Simulation summary

With HSE, we obtain for the (010) surface of MgCdS2 (space group Pna21) (4.1 Å film) a surface formation energy of 0.41 J m-2.

Calculations on the (001) surface of PdAu2Zn6 (space group C2/m) (7.8 Å film) with mBEEF (remark: doubtful: it includes the strain energy of another functional's geometry) yield a surface formation energy of 0.97 J m-2.

With BEEF-vdW, we obtain for B1 ScSe(110) (21.0 Å thin film) (remark: doubtful: it includes the strain energy of another functional's geometry) a surface formation energy of 0.79 J m-2.

With GGA-PBEsol, we obtain for Li₃SmBi₂(112̄0) (space group P3̄m1) (7.0 Å thin film) a surface formation energy of 0.74 J m-2.

With GGA-PBEsol, we obtain for Ir₃CuZn₄(100) (space group I4/mmm) (6.3 Å thin film) a surface formation energy of 1.91 J m-2.

Calculations on c-BAs(110) (22.0 Å thin film) with PET-OMAD-S (machine-learned potential) yield a surface formation energy of 1.62 J m-2.

With GGA-PBEsol, we obtain for the (110) surface of Pb4Se3Te (space group P4/mmm) (12.4 Å film) a surface formation energy of 0.20 J m-2.

With GGA-PBEsol, we obtain for the (100) surface of TiNi2Si2 (space group P4/nmm) (7.1 Å film) a surface formation energy of 2.17 J m-2.

Calculations on 3R-CaGe₂(112̄0) (3.9 Å thin film) with GGA-PBEsol yield a surface formation energy of 0.86 J m-2.

Calculations on Sc₂ZrO(112̄0) (space group P6₃/mmc) (4.7 Å thin film) with r²SCAN yield a surface formation energy of 1.53 J m-2.

Calculations on K₂NaRhF₆(110) (space group Fm3̄m) (8.9 Å thin film) with HSE yield a surface formation energy of 0.46 J m-2.

With HSE12, we obtain for Mn₂FeGa(110) (space group Fm3̄m) (4.1 Å thin film) (remark: doubtful: it includes the strain energy of another functional's geometry) a surface formation energy of 1.15 J m-2.

With PET-MAD-S 1.6 (machine-learned potential), we obtain for CsAsF₄(100) (space group C2) (19.0 Å thin film) a surface formation energy of 0.11 J m-2.

Calculations on Nb₃As₂P(010) (space group Imm2) (15.2 Å thin film) with GAM (remark: doubtful: it includes the strain energy of another functional's geometry) yield a surface formation energy of 2.40 J m-2.

With LDA, we obtain for RuRh₄(001) (space group I4/m) (3.8 Å thin film) (remark: doubtful: it includes the strain energy of another functional's geometry) a surface formation energy of 3.15 J m-2.

Calculations on TiCrC(112̄0) (space group R3m) (5.9 Å thin film) with MS-B86bl (remark: doubtful: it includes the strain energy of another functional's geometry) yield a surface formation energy of 2.84 J m-2.